Computed values

polar orthorhombic (Pca21) HfO2 with Sr on 3.12% of the cation sites and compensating vacancies on 1.56% of the O sites, clamped to the polar phase's (111) plane at 0% biaxial strain, in its own lowest orientation, one quasi-random Hf31SrO63 cell by DFT-LDA (remark: not checked against measurements) → shortest edge of the pseudocubic cell 4.983 Å, middle edge of the pseudocubic cell 5.019 Å, longest edge of the pseudocubic cell 5.193 Å